When the reaction RuOF4(g) + 1/2 chd(g) → Ru(s) + 1/3 C6H6(g) + CF2O(g) + 2 HF(g) (chd: 1,3-cyclohexadiene) is calculated with optB88-vdW//rev-vdW-DF2 (remark: this method missed its lab check, putting depositions too far uphill), the electronic reaction energy is -2.84 eV, the reaction free energy with each gas at 1 bar (200 °C) is -4.09 eV, the reaction free energy with each gas at 1 bar (300 °C) is -4.33 eV and the reaction free energy with each gas at 1 bar (400 °C) is -4.58 eV.

We ran r2SCAN+rVV10//rev-vdW-DF2 on the net deposition reaction MoCl5 (g) + 5⁄2 CH3CH(CH3)OH (g) -> Mo (s) + 5⁄2 CH3C(CH3)O (g) + 5 HCl (g) (remark: this method missed its lab check, putting depositions too far uphill) and found that its electronic reaction energy is 2.91 eV, its reaction free energy with each gas at 1 bar (200 °C) is -0.45 eV, its reaction free energy with each gas at 1 bar (300 °C) is -1.02 eV and its reaction free energy with each gas at 1 bar (400 °C) is -1.60 eV.